an O vacancy near the interface of amorphous SiO2 on amorphous InGaZnO4, 1.5 Å into the amorphous SiO2 from interface 2, at a site bonded to 2 Si by DFT (r2SCAN) (remark: one site in one model; one charge is only metastable; includes a wider rearrangement of the stack; not converged with the cell's size; the same calculation in HSE06 missed its lab check) -> (+2/+1) charge transition level above the a-InGaZnO$_{4}$ VBM 3.85 eV
W replacing Ga, plus added H, near the interface of an amorphous Al$_{2}$O$_{3}$ layer on amorphous InGaZnO$_{4}$, 0.5 Å into the amorphous InGaZnO4 from interface 1 by hybrid DFT (HSE06) (remark: one site in one model; one charge is only metastable; the passivant doesn't stay bonded at the defect; includes a wider rearrangement of the stack; this method missed its lab check) -> (+4/+3) charge transition level above the a-InGaZnO$_{4}$ VBM 3.68 eV
interstitial O near the interface of amorphous HfO2 on amorphous InGaZnO4, 0.5 Å into the amorphous HfO2 from interface 1, bonded to 1 O + 1 Zn at charge +2, bonded to 1 Hf + 1 In + 1 Zn at charge -2 by TASK (remark: one site in one model; includes a wider rearrangement of the stack; the defect moves or rebonds away from this site; not converged with the cell's size; its depth differs with its charge; the same calculation in HSE06 missed its lab check) -> (0/-2) charge transition level above the a-InGaZnO$_{4}$ VBM 1.24 eV